| formula | case | theory | remark | E$_a$ [eV] | backward barrier from the adsorbed products [eV] | ΔE‡_overall, largest rise from any state to a subsequent one, desorption step included [eV] |
|---|---|---|---|---|---|---|
| hydroxylated HfO$_2$ (monoclinic) (-111), 2.3 terminal + 2.3 bridging OH/nm^2 | reaction O-H* + O-Hf(OMe)3* → (O)2Hf(OMe)2* + MeOH (later ligand exchange; following O-H* + Hf(OMe)4 → O-Hf(OMe)3* + MeOH; the grafted Hf is bonded to two O of the surface), 1.31 nm² cell | HSE06-D3(BJ)//r²SCAN+rVV10 | r2SCAN+rVV10 missed its lab check on barriers | 1.92 | 0.01 | 3.51 |